First-principles data

- clean Cu(111) surface, Cl atom (in Cl2OP; bonded to P, and to Cu of the surface) of reacted POCl3 (split into Cl2OP (on Cu) and Cl (on Cu)), adsorbate coverage of 1.14 per nm²: RPBE ΔSCF on r²SCAN+rVV10 geometries (remark: its lab check passed, but had no case like this; other products may be lower) core-level Cl 2p3/2 binding energy (from the Fermi level, calibrated to one measured line) 198.75 eV
- gas-phase dissociative electron attachment e⁻ + P(tBu)Cl2 → P(tBu)Cl + Cl⁻: CCSD(T)//ωB97X-D3(BJ) (remark: not checked against measurements) thermochemical threshold energy at 0 K -0.08 eV
- gaseous Cu(acac)(NH3), name: (acetylacetonato)(ammine)copper: binary-encounter-Bethe (BEB) theory on Hartree-Fock orbitals with an ωB97M-V threshold (remark: not checked against measurements; its ionization threshold is unsure; Hartree-Fock's electronic state may differ from DFT's) total electron-impact ionization cross section at 50 eV 18.0 Å², total electron-impact ionization cross section at 70 eV 19.8 Å², total electron-impact ionization cross section at 100 eV 20.2 Å², total electron-impact ionization cross section at 200 eV 17.3 Å², total electron-impact ionization cross section at 500 eV 11.0 Å², total electron-impact ionization cross section at 1000 eV 6.95 Å²
- amorphous phase of SiO2, reaction Si-O + CH3OH → Si-OCH3 + H-O of one molecule with one Si-O bond, a single 1.62 Å bond, picked for its low product energy, between the attacked Si (bound to 4 O) and the leaving O (bound to 2 Si, bond angle 143°): rev-vdW-DF2 on r²SCAN+rVV10 geometries (remark: the same calculation in r2SCAN+rVV10 missed its lab check on reaction energies; a learned potential made the glass) reaction energy (from the free gas and the empty glass, negative if favourable) -0.86 eV
- gas-phase dissociation nBu⁺ (rearranged) → nPr⁺ (rearranged) + CH2, parent molecule: butyl radical: ωB97M-V//ωB97X-D3(BJ) (remark: not checked against measurements) dissociation energy at 0 K 4.34 eV
- Al(N(CH3)2) adsorbed on Mo(111): optB88-vdW//rev-vdW-DF2 (remark: the same calculation in rev-vdW-DF2 missed its lab check) formation energy (against Al(s), CH4(g), NH3(g) and H2(g)) -0.88 eV
- Si(100)-(2×1):H,OH with one of each on every dimer and all OH along the same edge of the row, O atom (in CH4O2S, which has no bond to the surface; bonded to H and S; donating an H bond to O) of reacted MeSO3H (split into CH4O2S (with no bond to the surface) and O (on Si)), adsorbate coverage of 0.85 per nm²: r²SCAN on r²SCAN+rVV10 geometries (remark: other products may be lower) Bader charge of O (ground state) -1.23 e, Bader charge of O (with the core hole, counting its charge) -0.82 e, adsorbate's gain of Bader electrons with the core hole (which overstates the charge transfer) 0.13
- aqueous cleavage of the Si-Si bond of Si(NH2)3-SiH3 (a cluster model of silicon-rich nitride) by HF, with 3 extra explicit water molecules and 1 M etchant, via an associative route: DLPNO-CCSD(T)/CBS//B3LYP-D4 plus ωB97M-V/SMD solvation (remark: this method missed its lab check) Gibbs energy of the product complex relative to the separated reactants (25 °C) -155.1 kJ/mol
- formation of rearranged HfCl2(NSi2H6)⁺ from HfCl3(NSi2H6)⁺ by Cl-atom loss in the gas phase: ωB97M-V//ωB97X-D3(BJ) (remark: not checked against measurements) dissociation energy at 0 K 2.04 eV
- an antiparallel bilayer of ZrSe2 in AbC AcB stacking, sites lettered from the bottom, anions in capitals: r²SCAN+rVV10 interlayer spacing between the facing atomic planes 3.164 Å, interlayer shear mode of rigid layers 13.3 cm-1, interlayer breathing mode of rigid layers 30.8 cm-1
- amorphous multicomponent oxide with In, Ga and Zn cations in a mole ratio of 1:4:1, O atom (bonded to 3 Ga; 3.70 Å from the defect) at an O vacancy (charge +2; the missing O was bonded to 3 Ga; nearest metals Ga at 2.0 Å, Ga at 2.1 Å, Ga at 2.2 Å, Ga at 2.9 Å and Ga at 3.5 Å): r2SCAN (remark: such values missed their lab check; a learned potential made the glass; includes a lasting rearrangement of the glass) quadrupole coupling C_Q of ¹⁷O 3.41 MHz, field-gradient asymmetry η 0.25
- non-crystalline Si3N4 with areal densities of 4.3 fluorine atoms/nm² and 4.3 NH groups/nm², etch step (*N)SiF3 + HF(g) → *NH + SiF4(g) (HF breaking the last Si-N back bond; once the site has reacted with 2 HF), surface Si with pre-reaction bonds to F of 1.57, 1.58 and 1.58 Å and to N of 1.67 Å, of which the 1.67 Å one breaks, lateral cell area 1.16 nm²: r²SCAN+rVV10 (remark: its edge-sharing tetrahedra may be unusually reactive; one patch of a glass that a learned potential made; one site of one small amorphous model; the surface is metastable, as it has a lower form) highest occupied level of the slab (after the step, with any gaseous product gone, relative to vacuum) -5.72 eV, lowest unoccupied level of the slab (after the step, with any gaseous product gone, relative to vacuum) -1.52 eV, change in the cell's outward dipole (after the step, with any gaseous product gone, from the surface before the step) 0.30 e Å
- near-interfacial oxygen vacancy in the SiO2/Si(001) system, distance to interface 2 = 3.1 Å, in a-SiO2, Si coordination number 2: HSE06 (remark: one site in one model; the defect moves or rebonds away from this site) net spin moment (charge state +2) 0.00 μB, shortest distance across the vacancy, Si-Si (charge state +2) 4.67 Å
- single-layer HfSe2 stacked on polar single-layer Ga2Se3 with the α-In2Se3 structure, 1×1 overlayer on a 1×1 polar substrate strained to fit, tetrahedral side up, substrate P↑ (toward HfSe2): optB86b-vdW (remark: not checked against measurements; rough, as the gap is nearly or fully closed) valence band offset (HfSe2's edge minus the polar layer's) -0.481 eV, valence band edge of HfSe2 relative to the vacuum below the polar layer -6.462 eV, conduction band offset (HfSe2's edge minus the polar layer's) -1.040 eV, conduction band edge of HfSe2 relative to the vacuum below the polar layer -5.984 eV
- clean Ru(0001) surface, reaction [C2H3O2]* + AlMe3 → Me* + [C2H3O2]AlMe2* (AlMe3 = trimethylaluminium) at a full inhibitor layer of acetic acid (bound by AcOH → C2H3O2* + ½ H2; 7.6 per nm²), less one molecule per cell,, lateral cell area: 1.57 nm²: rev-vdW-DF2//r²SCAN+rVV10 (remark: not checked against measurements) reaction energy (from the separated reactants to the adsorbed products) -1.47 eV
- N substituting for O at the 180° domain wall on (010) in ferroelectric orthorhombic (Pca2_1) Hf0.5Zr0.5O2, cations ordered in alternating (001) layers, Pbca-type wall reversing the tetragonal pattern but keeping polar-layer registry, q = -1 defect on a 3-coordinate O site, (0.25, 0.75, 0.25) in the paraelectric parent cell, one per 53 Å² of wall, switching path with O going through the cation plane: LDA on r²SCAN+rVV10 geometries (remark: not checked against measurements; uncorrected for its images' field, which can attract the wall) barrier for the wall to step through the defect (easier direction) 0.755 eV, barrier for the wall to step through the defect (harder direction) 0.798 eV, highest overall climb for the wall to pass the defect (easier direction) 0.809 eV, highest overall climb for the wall to pass the defect (harder direction) 0.837 eV